Co in Fm-3m, no. 225, kink in the {100}-microfaceted close-packed step (A step) on the (111) surface, for the cobalt atom having 8 neighbors in a 2.94 Å radius, on the unreconstructed high-index (9 7 13) face with one kink every 6.1 Å and 8.2 Å wide terraces
functional: PBEsol
outward displacement from the bulk position normal to the vicinal surface: -0.08 Å
average change from bulk in the lengths of bonds to neighboring atoms: -1.4 %
occupied d-band center relative to the Fermi level: -2.01 eV
atomic magnetic moment: 1.73 μ_B